Computed values

Formula	System	Theory	Remark	Elastic constant C44 [GPa]	Elastic constant C55 [GPa]	Elastic constant C66 [GPa]
o-ZrO<sub>2</sub> (Pca2₁, polar)	(111) film, -2% biaxial strain, single domain, axis 1 = long axis, axis 3 ∥ P (fluorite reference)	r²SCAN	not checked against measurements	90	95	132
Hf<sub>0.5</sub>Zr<sub>0.5</sub>O<sub>2</sub>, polar orthorhombic Pca21 structure, O sublattice 1.56% vacant with no charge compensation	zero external stress, one Hf<sub>16</sub>Zr<sub>16</sub>O<sub>63</sub> SQS supercell, one domain, index 1 for the long axis and 3 for the polar axis, pointing along P relative to fluorite	LDA	not checked against measurements	91	98	138
Pca2₁ Hf<sub>0.5</sub>Zr<sub>0.5</sub>O<sub>2</sub> with 6.25% Yb on cation sites, compensated by vacancies on 1.56% of O sites	zero external stress, one Hf<sub>15</sub>Zr<sub>15</sub>Yb<sub>2</sub>O<sub>63</sub> SQS supercell, one domain, index 1 for the long axis and 3 for the polar axis, pointing along P relative to fluorite	LDA	not checked against measurements	85	86	122
polar orthorhombic (Pca21) HfO2 with Ce on 12.5% of the cation sites	stress-free, one quasi-random Hf28Ce4O64 cell, single domain, axis 1 the long one and 3 along the polarization as counted from fluorite	r2SCAN+rVV10	not checked against measurements	91	87	124